DFT results

compound  space group  case  theory  isotropic part of the surface stress tensor (positive for tension) [N/m]
Mg2HgZnS4  I-42m  (102) surface, ending in Mg2HgZnS4 over Mg2HgZnS4  r²SCAN  0.1